Calculations on Nb4Co3Ni3Cu2 (Pm) (+1.6% biaxial strain in the (001) plane) with PET-MAD-S 1.6 (machine-learned potential) yield a volume per atom of 13.1 Å3/atom.

With DFT (LDA), we obtain for ordered Ga0.75In0.25As (P3m1) a volume per atom of 23.5 Å3/atom.

Calculations on Ag4Al3 (I4mm) with BEEF-vdW (remark: doubtful) yield a DOS within ~0.2 eV of EF of 0.424 states/eV per atom.

Calculations on SrLa2TiO6 (R-3) with DFT-r2SCAN yield a hole conductivity effective mass (directional harmonic mean) of 1.568 m₀, a Voigt–Reuss–Hill shear modulus of 48.15 GPa, a Hill-averaged Young's modulus of 126.0 GPa, a c11 of 223.7 GPa and a c12 of 94.75 GPa.

Calculations on Pd3Bi2Se2 (C2/m) (-0.75% uniaxial strain along [001]) with DFT-PBEsol yield a DOS within ~0.4 eV of EF of 0.340 states/eV per atom, a total energy per atom referenced to zero strain of 0.196 meV/atom and an applied uniaxial stress (σ > 0 for tension) of -0.343 GPa.

With PET-OMAD-S (machine-learned potential), we obtain for ordered HfSi1.5Ge0.5 (Amm2) a heat of formation of -0.63 eV per atom.

With DFT-PBEsol, we obtain for NaLiGeTeO6 (R3) (-1% biaxial strain in the (0001) plane) a total energy per atom referenced to zero strain of 2.637 meV/atom and a mean in-plane stress σ∥ (positive = tensile) of -3.304 GPa.

With PET-OMat-S (machine-learned potential), we obtain for Co2MnGa (P4/mmm) (P4/mmm order with 67% unlike pairs) a Voigt–Reuss–Hill shear modulus of 87.18 GPa, a Hill-averaged Young's modulus of 224.9 GPa, a maximum phonon frequency at Γ (simulation cell) of 291.4 cm^-1, an energy difference ΔE with respect to the Fm-3m ordered configuration of 38.10 meV/atom, a Poisson's ratio from the Hill-averaged bulk and shear moduli of 0.290 and a longitudinal sound velocity vl (polycrystalline) of 5.851 km s⁻¹.

Calculations on LiScTaCoCu2Al3 (Pm) (+1.6% biaxial strain in the (001) plane) with DFT-HSE06 yield a volume per atom of 15.4 Å3/atom.

Calculations on Rh3IrAl4 (P4/mmm) with PET-MAD-S 1.6 (machine-learned potential) yield a volume per atom of 13.3 Å3/atom.

With WC, we obtain for Ir2NiCuAl6 (Amm2) (at 10 GPa) a DOS within ~0.2 eV of EF of 0.320 states/eV per atom.

Calculations on CsCuF6 (R-3) (+0.5% biaxial strain in the (10-10) plane) with DFT-PBEsol yield a total energy per atom referenced to zero strain of -0.190 meV/atom and a mean in-plane stress σ∥ (positive = tensile) of 0.155 GPa.